Simulation summary

We ran DFT (r2SCAN) on Sr4RhAg3 (space group R-3m) (cell parameters taken from Ca4RhAg3) and found that its nearest-neighbor distance averaged over all atoms is 3.059 Å and its mean bond length between the Sr site and its 14 nearest neighbours is 3.337 Å.
We ran DFT (r2SCAN) on Rh8CuNi (space group P4/mmm) and found that its unit-cell edge length a is 2.688 Å, its lattice parameter c is 18.38 Å, its crystal density is 11.82 g/cm3, its nearest-neighbor distance averaged over all atoms is 2.624 Å, its minimum first-shell coordination distance d_min of Rh is 2.557 Å and its maximum first-shell Rh–neighbour separation r_max is 2.693 Å.